## Bi1 Ir1 La12 Mg6 O36 Pt4 in P-1
HSEsol results
computed band-gap energy: 2.46 eV

## digallium trisulfide (Ga2S3) in P-31m
HSE06 hybrid DFT results
computed band-gap energy: 2.18 eV
experiment: Ga2S3 (Cc): band gap = 3.2 eV

## magnesium thioindate (MgIn2S4) in Pnma
DD-r2SCANH with spin-orbit coupling results
computed band-gap energy: 3.30 eV

## Al1 Fe1 Nb1 Os1 in F-43m
r2SCAN meta-GGA results
computed band-gap energy: 0.12 eV